First-principles data

1. AgTaO3 with the defect pyrochlore structure, cell relaxed at zero pressure: LDA (remark: not checked against measurements; the defect-pyrochlore cell's phonons weren't tested) total energy with respect to the perovskite phase 431.7 meV per formula unit
2. KNbO3 with the defect pyrochlore structure, cell relaxed at zero pressure: r2SCAN+rVV10 (remark: not checked against measurements; the defect-pyrochlore cell's phonons weren't tested) total energy with respect to the perovskite phase 385.3 meV per formula unit
3. ilmenite-type CaZrO3, stress-free: r2SCAN+rVV10 (remark: not checked against measurements; the ilmenite-type cell's phonons weren't tested) total energy with respect to the perovskite phase 125.0 meV per formula unit
4. BaSnO3 with the defect pyrochlore structure, cell relaxed at zero pressure: HSE06 on r2SCAN+rVV10 geometries (remark: not checked against measurements; the defect-pyrochlore cell's phonons weren't tested) total energy with respect to the perovskite phase 1284.7 meV per formula unit
5. CdTiO3 with the defect pyrochlore structure, cell relaxed at zero pressure: HSE06 on r2SCAN+rVV10 geometries (remark: not checked against measurements; the defect-pyrochlore cell is probably only metastable; the defect-pyrochlore cell's phonons weren't tested) total energy with respect to the perovskite phase 1454.6 meV per formula unit
6. defect-pyrochlore BiAlO3, stress-free: LDA (remark: not checked against measurements; the defect-pyrochlore cell's phonons weren't tested) total energy with respect to the perovskite phase 647.7 meV per formula unit
7. RbTaO3 (hexagonal, 4H polytype), cell relaxed at zero pressure: HSE06 on r2SCAN+rVV10 geometries (remark: not checked against measurements; the 4H hexagonal cell's phonons weren't tested) total energy with respect to the perovskite phase 134.3 meV per formula unit
8. DyAlO3 (hexagonal, 4H polytype), cell relaxed at zero pressure: LDA (remark: not checked against measurements; the 4H hexagonal cell's phonons weren't tested) total energy with respect to the perovskite phase 637.4 meV per formula unit
9. NaNbO3 (hexagonal, 4H polytype), cell relaxed at zero pressure: r2SCAN+rVV10 (remark: not checked against measurements; functionals give different forms of the 4H hexagonal cell; the 4H hexagonal cell's phonons weren't tested) total energy with respect to the perovskite phase 597.7 meV per formula unit
10. defect-pyrochlore SrHfO3, stress-free: LDA (remark: not checked against measurements; the defect-pyrochlore cell's phonons weren't tested) total energy with respect to the perovskite phase 1646.5 meV per formula unit
11. SmAlO3 (hexagonal, 4H polytype), cell relaxed at zero pressure: PBEsol (remark: not checked against measurements; the 4H hexagonal cell's phonons weren't tested) total energy with respect to the perovskite phase 516.8 meV per formula unit
12. NdScO3 with the ilmenite structure, cell relaxed at zero pressure: HSE06 on r2SCAN+rVV10 geometries (remark: not checked against measurements; the ilmenite-type cell's phonons weren't tested) total energy with respect to the perovskite phase 506.1 meV per formula unit